{"compound": "adsorbed rhodium cluster of 2 atoms on clean IrO₂(110)", "system": "before reaction with the surface", "method": "RPBE", "remark": "the same calculation in r2SCAN+rVV10 missed its lab check; may include a change of the surface itself; the thin slab distorts", "energy of the non-flat (heaped or upright) geometry referenced to the flat-lying geometry [eV]": 2.92}
{"compound": "amorphous indium gallium oxide with an atomic In:Ga ratio of 1:2", "system": "In atom (neighbours O at 2.09, 2.12, 2.13, 2.26, 2.35 and 2.62 Å; nearest metal Ga at 3.10 Å; 5.3 Å from the defect) at an O vacancy (charge +1; the missing O was bonded to 1 In and 2 Ga; nearest metals Ga at 2.0 Å, In at 2.0 Å, Ga at 2.5 Å, Ga at 3.0 Å and Ga at 3.4 Å)", "method": "HSE06 on r²SCAN geometries", "remark": "a learned potential made the glass; this form is never the stable one in HSE06", "N_s↑ − N_s↓ in the atom's PAW sphere [electrons]": 0.003, "p component of the local spin magnetization in the PAW sphere [electrons]": 0.001, "local d spin magnetization in the PAW sphere [electrons]": 0.000}
{"compound": "hydroxylated wurtzite ZnO(0001) with 5.6 bridging OH/nm²", "system": "reaction OH* + tBuOH → OtBu* + H2O (surface group's replacement), periodic surface cell, 1.08 nm²", "method": "rev-vdW-DF2//r²SCAN+rVV10", "remark": "not checked against measurements; no saddle was found; the barrier from the intact adsorbed state is unknown; the polar slab has an unscreened field; the product isn't quite the equation's", "energetic span of the reaction path, desorption included (largest rise from any state to a later one) [eV]": 1.22}
{"compound": "α-cristobalite SiO2(101) with 4.9 NH2 per nm²", "system": "etch step (*O)2SiF2 + HF(g) + HF(g) → (*O)SiF3 + *OH + HF(g) (HF breaking the Si-O back bond, with a second HF as the proton's relay; once the site has reacted with 1 HF), 1.63 nm² cell", "method": "transition-state theory on RPBE//r²SCAN+rVV10", "remark": "r2SCAN+rVV10 missed its lab check on barriers; a higher saddle may lie on the way; the surface is metastable, as it has a lower form", "log10 k (k in s⁻¹, reaction from the adsorbed state, 25 °C)": -14.9, "log10 k (k in s⁻¹, reaction from the adsorbed state, 250 °C)": -3.3, "log10 k (k in s⁻¹, reaction from the adsorbed state, 600 °C)": 2.8}
{"compound": "monoclinic (P21/c) ZrO2 with Sr on 3.12% of the cation sites and Ta on 6.25% of the cation sites", "system": "stress-free, one quasi-random Zr29Ta2SrO64 cell", "method": "DFT-r2SCAN", "remark": "not checked against measurements", "energy difference from the polar Pca2_1 phase, E − E(Pca2_1) [meV per formula unit]": -44.2}
{"compound": "homogeneous gas-phase protolytic reaction between SiClI₂CH₃ and HI producing SiClI₃ and CH₄", "method": "ωB97X-D3(BJ)", "reaction entropy ΔS_r (298 K, 1 bar) [J/(mol K)]": -18.5, "zero-point energy correction to the reaction enthalpy [kJ/mol]": 8.1}
{"compound": "Si–O bond scission in SiF₃-OSiH₃, a molecular model of SiO₂, via acidic hydrolysis with H₃O⁺ in water", "system": "without additional explicit water molecules, etchant 1 mol L⁻¹, associative route", "method": "DLPNO-CCSD(T)/CBS//B3LYP-D4 plus ωB97M-V/SMD solvation", "remark": "this method missed its lab check; the change with temperature is unreliable; with so few waters the barrier may be far off", "log10 of the reaction rate per bond in 1/s from the Eyring equation at 80 °C with 1 M etchant": -5.2, "log10 of the reaction rate per bond in 1/s from the Eyring equation at 160 °C with 1 M etchant": -3.0}
{"compound": "layered hexagonal GaN alloyed with Ca and Nb (16.7% and 8.33% of the cation sublattice, respectively), flat layers imposed", "system": "fully relaxed Ga₃₆Ca₈Nb₄N₄₈ supercell, one special quasi-random structure", "method": "DFT (LDA)", "remark": "not checked against measurements", "cell length a [angstrom]": 3.434, "c [angstrom]": 4.579}
{"compound": "monoclinic HfO2", "space_group": "P21/c", "system": "F on O's site next to Lu on Hf's site, in its lowest form at each charge", "method": "DFT-HSE06", "remark": "not checked against measurements", "acceptor ionization energy (1−/0) [eV]": 5.65, "rate of change with pressure of E_T − E_V for the (0/-1) level [meV/GPa]": 14, "d[E_C − ε(0/-1)]/dP [meV/GPa]": -14}
{"compound": "the aqueous reaction S(O)2(OH)(OOH) + GeH(OH)(SiH3)2 → H2SO4 + GeH(OH)(SiH3)(OSiH3)", "system": "undissociated molecules at 1 mol/L in pure water, no explicit solvent", "method": "LC-ωPBE-D3(BJ)/SMD//B3LYP-D4", "remark": "checked against only a few measurements", "reaction free energy at 25 °C [kJ/mol]": -466.6}
{"compound": "the reaction Zr(cyclo[C(CH3)CHCCHCH])* → Zr* + cyclo[C(CH3)CHCCHCH]* on Al-terminated D023-ZrAl3(110)", "method": "RPBE//rev-vdW-DF2", "remark": "this method puts whole depositions too far uphill", "energy change of the surface reaction, each species adsorbed on its own [eV]": 1.58}
{"compound": "Si (Fd-3m) with Mg on 3.12% of the Si sites (1.5×10²¹ cm⁻³)", "system": "periodic array of neutral dopants, at the undoped r2SCAN lattice, no spin-orbit coupling", "method": "TASK on r²SCAN geometries", "remark": "not checked against measurements; its carriers are neither clearly free nor bound; the valence band edge is ill-defined", "doping shift ΔE_v of the lowest-energy component of the split VB edge [eV]": -0.725, "weight of the lowest split VBM level in the spectral function [%]": 29, "energy shift upon doping of the second-lowest component of the split valence band maximum [eV]": 0.540, "Bloch spectral weight of the second level of the split VBM in order of increasing energy [%]": 68}